DFT results

r2SCAN predicts that Pb$_{4}$TeSe$_{3}$ (#221) has an energy relative to the composition-weighted average of PbSe and PbTe in their Fm-3m forms of 27.97 meV atom⁻¹.
GFN1-xTB (tight binding) predicts that Pb4Te3Se (Pm-3m) (remark: doubtful: the cell and its end members may not have kept one structure) has an energy relative to the composition-weighted average of PbSe and PbTe in their Fm-3m forms of 26.61 meV atom⁻¹.